{"formula": "HfO2 (amorphous, 6.7 surface OH per nm²)", "case": "N atom (bonded to 2 C, and to Hf of the surface) of intact adsorbed imidazole, coverage = 0.84/nm2", "xc": "r²SCAN+rVV10", "remark": "one small patch, and a learned potential made the glass", "smallest bond length d(N–C) [Å]": 1.32, "N-C bond length (max) [Å]": 1.38, "adsorbate–substrate bond distance d(N–Hf) [Å]": 2.45, "height above the topmost non-hydrogen atom of the adsorbate-free surface [Å]": -1.5}
{"formula": "amorphous SiO2 with 4.1 OH per nm²", "case": "N atom (in C7H11NZr; bonded to 2 C and Zr; accepting an H bond from O) of the adsorbed product of the step O-H* + O-Zr(C5H5)(NMe2)2* → (O)2Zr(C5H5)(NMe2)* + HNMe2 (earlier: ZrCp(NMe2)3 binds at O-H and loses NMe2 as HNMe2), coverage 0.69 per nm²", "xc": "r²SCAN+rVV10", "remark": "one small patch, and a learned potential made the glass; the surface is metastable, as it has a lower form; the product may have lower forms", "smallest bond length d(N–C) [Å]": 1.46, "N-C bond length (max) [Å]": 1.47, "bond distance R(N–Zr) [Å]": 2.09, "length of the hydrogen bond accepted from oxygen, measured between H and the acceptor [Å]": 1.79, "height above the topmost non-hydrogen atom of the adsorbate-free surface [Å]": 1.4}
{"formula": "Rh(111) (clean surface)", "case": "N atom (bonded to 2 C and Ta, and to Rh of the surface; one of 3 alike) of intact adsorbed Ta(NMe2)5, coverage = 1.01/nm2", "xc": "r²SCAN+rVV10", "remark": "at best metastable, as a reacted form is lower", "smallest bond length d(N–C) [Å]": 1.47, "N-C bond length (max) [Å]": 1.48, "bond distance R(N–Ta) [Å]": 2.28, "adsorbate–substrate bond distance d(N–Rh) [Å]": 2.17, "height above the topmost non-hydrogen atom of the adsorbate-free surface [Å]": 2.4}
{"formula": "Al2O3 (amorphous, 7.2 surface OH per nm²)", "case": "N atom (bonded to 2 C, and to Al of the surface) of intact adsorbed imidazole, coverage = 0.90/nm2", "xc": "r²SCAN+rVV10", "remark": "one small patch, and a learned potential made the glass; the surface is metastable, as it has a lower form", "smallest bond length d(N–C) [Å]": 1.32, "N-C bond length (max) [Å]": 1.38, "adsorbate–substrate bond distance d(N–Al) [Å]": 2.00, "height above the topmost non-hydrogen atom of the adsorbate-free surface [Å]": 0.0}
{"formula": "bare CoSi2(111), ending in a Si-Co-Si trilayer", "case": "N atom (bonded to 2 C and Hf, and to Si of the surface; one of 3 alike) of intact adsorbed Hf(NEtMe)4, coverage 0.91 per nm²", "xc": "r²SCAN+rVV10", "smallest bond length d(N–C) [Å]": 1.48, "N-C bond length (max) [Å]": 1.50, "bond distance R(N–Hf) [Å]": 2.29, "adsorbate–substrate bond distance d(N–Si) [Å]": 1.87, "height above the topmost non-hydrogen atom of the adsorbate-free surface [Å]": 1.9}
{"formula": "bare amorphous InGaZnO4 substrate", "case": "N atom (bonded to 2 C and Sn, and to Ga of the surface) of intact adsorbed Sn(NMe2)4, coverage = 0.86/nm2", "xc": "r²SCAN+rVV10", "remark": "one small patch, and a learned potential made the glass", "smallest bond length d(N–C) [Å]": 1.47, "N-C bond length (max) [Å]": 1.48, "bond distance R(N–Sn) [Å]": 2.25, "adsorbate–substrate bond distance d(N–Ga) [Å]": 2.05, "height above the topmost non-hydrogen atom of the adsorbate-free surface [Å]": 0.0}
{"formula": "clean Si(100)-p(2×2) with buckled dimers", "case": "N atom (bonded to 2 C and Si) of intact adsorbed SiH(NMe2)3, coverage = 0.85/nm2", "xc": "r²SCAN+rVV10", "remark": "at best metastable, as a reacted form is lower", "smallest bond length d(N–C) [Å]": 1.45, "N-C bond length (max) [Å]": 1.46, "bond distance R(N–Si) [Å]": 1.70, "height above the topmost non-hydrogen atom of the adsorbate-free surface [Å]": 3.7}
{"formula": "Al(111) (clean surface)", "case": "N atom (in C6H18HfN3; bonded to 2 C and Hf, and to Al of the surface) of the adsorbed product of the step Hf(NMe2)4 → Hf(NMe2)3* + NMe2*, coverage = 0.91/nm2", "xc": "r²SCAN+rVV10", "remark": "the product may have lower forms", "smallest bond length d(N–C) [Å]": 1.47, "N-C bond length (max) [Å]": 1.48, "bond distance R(N–Hf) [Å]": 2.23, "adsorbate–substrate bond distance d(N–Al) [Å]": 2.04, "height above the topmost non-hydrogen atom of the adsorbate-free surface [Å]": 2.5}